Sr3NbFe2O9 (strontium niobium iron oxide) [P-3m1, trigonal], neutral native O interstitial, 45-atom cell
functional: DFT-r2SCAN
greatest distance moved by any host atom: 0.477 Å

Ga4Te2SeS, neutral missing Ga atom (site 7 of 8) in a sheet, 32-atom cell
functional: DFT-PBEsol
remark: doubtful
M_tot per cell: 0.331 Bohr magnetons
maximum site-projected spin moment: 0.049 Bohr magnetons

Ni-Zn-Ga compound Ni9ZnGa2 [P4/mmm, tetragonal], Ag at the Ni position (site 3 of 4), 1 in 36
functional: r²SCAN+rVV10
density of states N(E) averaged over approximately E_F ± 0.4 eV: 0.730 states/eV per atom
spin polarization around the Fermi energy: -52.80 %
M_tot per cell: 12.8 Bohr magnetons
maximum site-projected spin moment: 0.538 Bohr magnetons

LaY5Bi6 [C2/m], (010) surface, 6.7 Å film
functional: DFT-r2SCAN
density of states N(E) averaged over approximately E_F ± 0.2 eV: 0.455 states/eV per atom

Mg-Sc-Pd compound MgSc2Pd3 [P4/mmm, tetragonal], neutral missing Pd atom (next to 4 Mg, 6 Pd and 4 Sc), 24-atom cell
functional: DFT-r2SCAN
density of states N(E) averaged over approximately E_F ± 0.4 eV: 0.530 states/eV per atom

Co-Pd-Ni compound Co3PdNi2 [P3m1, trigonal], (11-20) surface, 5.1 Å film
functional: DFT-HSE06
remark: doubtful: it includes the strain energy of another functional's geometry
E_surf: 1.4 J m⁻²

BaIrGe3 (barium iridium germanide) [I4mm, tetragonal], Ga at the Ge position (4-fold site), 1 in 15
functional: DFT-r2SCAN
substitutional energy: 0.1 eV

Sr-Cu compound Sr2Cu [I4/mcm, tetragonal], Ni at the Cu position, 1 in 8
functional: DFT-PBEsol
substitutional energy: 0.2 eV

InGaO3 II, P at the Ga position, 1 in 6
functional: PET-MAD-S 1.6 (machine-learned potential)
substitutional energy: 2.9 eV

Ta5WRu6 [Immm]
functional: PET-OMat-S (machine-learned potential)
formation enthalpy: -0.3 eV per atom

Zr-Rh-In compound Zr2Rh2In [P4/mbm, tetragonal]
functional: PET-OMat-S (machine-learned potential)
elastic stiffness c44: 52.10 GPa
Hill-averaged Poisson ratio: 0.351
longitudinal wave velocity of the polycrystalline aggregate: 4.791 km/s
aggregate shear-wave velocity V_S: 2.297 km/s
Debye characteristic temperature from elastic data: 288.2 K

Ag-Cu-Al compound Ag2Cu3Al [P2/m, monoclinic], (110) surface, 9.4 Å film
functional: DFT-HSE06
remark: doubtful: it includes the strain energy of another functional's geometry
E_surf: 1.1 J m⁻²